Calculations on LiNiVO₄ (space group Imma) with PBE+U yield an a of 5.833 Å, a unit-cell parameter b of 5.959 Å and a c of 8.241 Å.
With PBE, we obtain for K₅AuSb₂ (space group R-3m) an a of 6.007 Å, a c of 29.16 Å, a density of 3.478 g/cm^3 and a mean distance to the closest neighbouring atom of 3.264 Å.
With PBEsol, we obtain for Zn₆S₂Se₃Te (space group Cm) (-3.6% uniaxial strain parallel to [010]) an a of 13.21 Å, a unit-cell parameter b of 3.835 Å, a c of 11.44 Å, a density of 5.213 g/cm^3, a mean distance to the closest neighbouring atom of 2.380 Å and a smallest first-neighbour distance of sulfur of 2.316 Å.
With LDA, we obtain for CsPt2Se3 (space group R-3m) an a of 7.396 Å, a c of 20.49 Å, a density of 7.802 g/cm^3, a mean distance to the closest neighbouring atom of 2.614 Å, a smallest first-neighbour distance of selenium of 2.434 Å and a largest Se–ligand distance in the first coordination shell of 2.507 Å.